Computed values

compound & case & method & remark & result \\
\hline
single gas-phase pair of neutral Ar and Ni atoms & lowest electronic state found, unrestricted calculation & scalar-relativistic r2SCAN & spin-contaminated, so the true ground state's may differ & number of spin-up minus spin-down electrons with the atoms 1.8 Å apart 0.00 \\
pseudomorphic zinc on niobium (110) & - & r2SCAN+rVV10 & - & lower principal misfit strain (positive if stretched) (against its own hcp (0001)) 3.7 %; higher principal misfit strain (positive if stretched) (against its own hcp (0001)) 27.0 %; lattice mismatch strain of the film against bcc (110) at the same volume per atom (positive if the film is stretched) 7.9 % \\